DFT results

Q: What does PET-OMat-S (machine-learned potential) give for the neutral point defect Li_{i} in β-silicon nitride (Si-rich case, periodic cell with 28 atoms)?
A: The formation energy is 0.04 eV.

Q: What does DFT-LDA give for the neutral point defect v_{Cu} in Al3Cu [P4/mmm] (Cu-rich case, periodic cell with 32 atoms) (remark: doubtful: it includes the strain energy of another functional's geometry)?
A: The formation energy is 0.96 eV.

Q: What does vdW-DF-cx give for a neutral Se vacancy (site 2 of 3) in In4Se3S [P3m1] (32-atom cell, from the pure elements) (remark: doubtful: it includes the strain energy of another functional's geometry)?
A: The formation energy is 2.20 eV.

Task: estimate the GGA-PBE result for a neutral H interstitial in GeSi5N8 [R-3m] (28-atom cell, from the pure elements) (remark: doubtful: it includes the strain energy of another functional's geometry).
Answer: formation energy 3.22 eV

Q: What does GGA-PBE give for the neutral point defect v_{N} (site 2 of 4) in Ge3Si3N8 [Imm2] (28-atom supercell, referenced to the pure elements)?
A: The formation energy is 3.94 eV.

Task: estimate the PBEsol+D3(BJ) result for the neutral point defect v_{Cs} in NaCl-type cesium iodide (Cs-rich case, periodic cell with 32 atoms) (remark: doubtful: it includes the strain energy of another functional's geometry).
Answer: formation energy 4.79 eV

Q: What does GGA-PBE give for the neutral point defect v_{Si} (site 3 of 4) in Si4Ge3Sn [Pm] (+0.75% biaxial strain in the (100) plane of the ordered structure, 32-atom supercell, referenced to the pure elements)?
A: The formation energy is 1.19 eV.

Q: What does PET-MAD-S 1.6 (machine-learned potential) give for the neutral point defect Al_{As} (next to 1 Al and 3 Ga) in Al5GaN3As3 [P3m1] (48-atom supercell, referenced to the pure elements)?
A: The formation energy is 2.20 eV.

Q: What does SevenNet-0 (machine-learned potential) give for the neutral point defect v_{C} (next to 2 C and 2 Si) in C3Si [P-4m2] (biaxially strained by +1% in the (001) plane, supercell of 32 atoms, silicon-rich)?
A: The formation energy is 0.90 eV.

Task: estimate the PET-OMat-S (machine-learned potential) result for a neutral In-on-Cu antisite in delafossite CuInO2 [R-3m] (28-atom cell, from the pure elements).
Answer: formation energy 0.25 eV

Task: estimate the r²SCAN result for the neutral point defect v_{Hf} (next to 6 C) in Hf5C2N3 [C2/m] (30-atom supercell, referenced to the pure elements) (remark: doubtful: it includes the strain energy of another functional's geometry).
Answer: formation energy 7.47 eV

Q: What does PET-MAD-S 1.6 (machine-learned potential) give for the neutral point defect v_{Cu} in fcc copper (27-atom supercell, referenced to the pure elements)?
A: The formation energy is 1.20 eV.
When Cu (fcc, Fm-3m) is measured, the vacancy formation energy is 1.31 eV (positron annihilation).

Q: What does GGA-PBEsol give for the neutral point defect Pb_{Ba} in Nb4PbCaBa2O12 [Fmmm] (40-atom supercell, referenced to the pure elements)?
A: The formation energy is 4.46 eV.

Task: estimate the PET-OMat-S (machine-learned potential) result for the neutral point defect v_{Al} (next to 8 Al, 3 Nb and 1 Ta) in Al6NbTa [C2/m] (24-atom supercell, referenced to the pure elements).
Answer: formation energy 2.20 eV

Task: estimate the GGA-PBE result for the neutral point defect v_{Te} (site 4 of 4) in Mo3WTe8 [P-6m2] (36-atom supercell, referenced to the pure elements) (remark: doubtful: it includes the strain energy of another functional's geometry).
Answer: formation energy 1.83 eV

Task: estimate the GGA-PBEsol result for the neutral point defect v_{N} (next to 4 Al) in Al2Ga2InN5 [Cm] (30-atom supercell, referenced to the pure elements) (remark: doubtful: it relaxed to a cell whose proportions differ from the given one's by over 8%).
Answer: formation energy 5.27 eV

Task: estimate the GGA-PBEsol result for the neutral point defect v_{Zn} in Ni3ZnO4 [R-3m] (32-atom supercell, referenced to the pure elements) (remark: doubtful).
Answer: formation energy 2.60 eV

Q: What does MACE-MPA-0 (machine-learned potential) give for a neutral Br-on-As antisite defect (3-fold site) in triclinic Sb4As3Br3 [P-1, #2] (40-atom cell, from the pure elements) (remark: doubtful: it includes the strain energy of another functional's geometry)?
A: The formation energy is -0.56 eV.

Task: estimate the DFT-LDA result for the neutral point defect v_{W} in MoW2TaS8 [P-6m2] (36-atom supercell, referenced to the pure elements) (remark: doubtful: it includes the strain energy of another functional's geometry).
Answer: formation energy 6.64 eV

Q: What does GGA-PBEsol give for the neutral point defect v_{O} (next to 2 Ti and 1 Zr) in Ti2ZrHfO8 [C222] (36-atom supercell, referenced to the pure elements)?
A: The formation energy is 5.18 eV.

Task: estimate the GGA-PBE result for the neutral point defect v_{S} (site 2 of 2) in Cd3S2Se [P3m1] (24-atom supercell, referenced to the pure elements).
Answer: formation energy 2.62 eV

Task: estimate the MACE-MPA-0 (machine-learned potential) result for the neutral point defect S_{Se} (next to 3 W) in MoW3S5Se3 [Pm] (24-atom supercell, referenced to the pure elements) (remark: doubtful: it includes the strain energy of another functional's geometry).
Answer: formation energy -0.48 eV

Q: What does GGA-PBE give for the neutral point defect v_{S} in AuLiS [Fddd] (24-atom supercell, referenced to the pure elements)?
A: The formation energy is 2.03 eV.

Q: What does LAK give for the neutral point defect C_{Si} (site 2 of 4) in TiSiC2 [P3m1] (48-atom supercell, referenced to the pure elements) (remark: doubtful: it includes the strain energy of another functional's geometry)?
A: The formation energy is 4.45 eV.